## tetragonal calcium indium telluride CaIn<sub>2</sub>Te<sub>4</sub> (#87)
r2SCAN+rVV10 results
electron mass (in the ab plane): 0.34 m_e
electron mass (along c): 0.25 m_e

## orthorhombic LiEuPSe<sub>4</sub> (#40)
r2SCAN+rVV10 results
electron mass (along a): 0.80 m_e
electron mass (along b): 0.89 m_e
electron mass (along c): 1.1 m_e

## monoclinic KOsOF<sub>4</sub> (#12)
r2SCAN results
electron mass (at 3° from a): 14 m_e
electron mass (at 3° from the normal to the ab plane): 27 m_e
electron mass (along b): 48 m_e

## tetragonal Rb<sub>2</sub>SnI<sub>2</sub>Br<sub>4</sub> (#139)
r2SCAN+rVV10 results
electron mass (in the ab plane): 0.35 m_e
electron mass (along c): 0.25 m_e

## Rb2ZnSe2 (Ibam)
r2SCAN+rVV10 results
electron mass (along c): 0.24 m_e
electron mass (along a): 0.26 m_e
electron mass (along b): 0.27 m_e

## triclinic NaBi<sub>3</sub>O<sub>2</sub>(PO<sub>4</sub>)<sub>2</sub> (#1)
r2SCAN results
electron mass (at 7° from a): 0.57 m_e
electron mass (at 19° from b): 1.7 m_e
electron mass (at 10° from the normal to the ab plane): 3.6 m_e

## rhombohedral sodium lithium zirconium selenide Na<sub>3</sub>LiZr<sub>3</sub>Se<sub>8</sub> (#166)
r2SCAN results
electron mass (in the ab plane): 0.53 m_e
electron mass (along c): 1.6 m_e

## Na2ZrSiO5 (P21/c)
r2SCAN results
electron mass (at 9° from c): 0.75 m_e
electron mass (along b): 0.80 m_e
electron mass (at 9° from the normal to the bc plane): 0.88 m_e

## tetragonal niobium iridium indium antimonide Nb<sub>2</sub>Ir<sub>2</sub>InSb (#122)
r2SCAN results
electron mass (in the ab plane): 0.29 m_e
electron mass (along c): 0.52 m_e

## orthorhombic Cs<sub>2</sub>TeO<sub>4</sub> (#62)
r2SCAN results
electron mass (along a): 0.58 m_e
electron mass (along c): 0.66 m_e
electron mass (along b): 0.67 m_e

## triclinic C<sub>24</sub>H<sub>16</sub>F<sub>4</sub>N<sub>2</sub>O<sub>4</sub> (#2)
r2SCAN+rVV10 results
electron mass (at 4° from b): 35 m_e

## C12H13ClN2O4 (P21)
r2SCAN+rVV10 results
electron mass (along a): 2.8 m_e
electron mass (along b): 8.9 m_e
electron mass (normal to the ab plane): 22 m_e